Calculated properties

| crystal | symmetry | case | functional | remark | result |
|---|---|---|---|---|---|
| LaAgO | P4/nmm, tetragonal | Mn_Ag, 1 in 8 | r²SCAN | - | substitution energy 1.04 eV |
| MoRh2Al | P4/mmm, tetragonal | - | PBEsol+U | - | DOS near EF (about ±0.4 eV) 0.372 states/eV per atom |
| NaAuC2 | P4/mmm, tetragonal | - | r²SCAN | - | average volume per atom 18.1 Å³ per atom |
| (11-20)-oriented K6AsBi surface | P-6m2, hexagonal | 11.9 Å film | r²SCAN | - | E_vac − E_VBM 2.58 eV |
| Co2Pt2Ni3 | R-3m | (11-20) surface, 3.9 Å film | PET-OMat-S (machine-learned potential) | - | E_surf 2.16 J m⁻² |
| Sc3Zr2N4 | R-3m, rhombohedral | - | r²SCAN | - | average volume per atom 13.2 Å³ per atom |
| (11-20)-oriented KZnSb surface | P63/mmc, hexagonal | 4.5 Å film | HSE | - | E_vac − E_VBM 4.01 eV |
| Cu2SiSe3 | Cmc21, orthorhombic | - | DFT-LDA | - | computed bandgap energy 0.44 eV |
| (001)-oriented Fe2IrRh6 surface | C2/m, monoclinic | 12.9 Å film | DFT-LDA | doubtful: it includes the strain energy of another functional's geometry | E_surf 2.86 J m⁻² |
| MgYPd | P-62m | Cd substituting for Mg, 1 in 9 | mTASK | - | DOS near EF (about ±0.4 eV) 0.644 states/eV per atom |
| Sr4GeS5 | I4, tetragonal | V_Ge (q = 0), 40-atom cell, from the pure elements | GGA-PBEsol | - | formation energy E_f 1.70 eV |
| (001)-oriented Ta2WGe3Si3 surface | C2, monoclinic | 19.8 Å film | optB88-vdW | - | vacuum work function 4.49 eV |
| PbBiPO5 | P-1, triclinic | - | r2SCAN+rVV10 | - | average volume per atom 14.8 Å³ per atom |
| Nb3Mo3CoAl | R3, rhombohedral | Au_Co, 1 in 4 | rev-vdW-DF2 | doubtful: it includes the strain energy of another functional's geometry | substitution energy -0.21 eV |
| (010)-oriented In5N2P3 surface | Cm, monoclinic | 5.8 Å film | optB88-vdW | - | computed min. direct gap 0.718 eV |
| (0001)-oriented Ta4Nb3 surface | R-3m, rhombohedral | 13.2 Å film | HSE | doubtful: it includes the strain energy of another functional's geometry | E_surf 2.87 J m⁻² |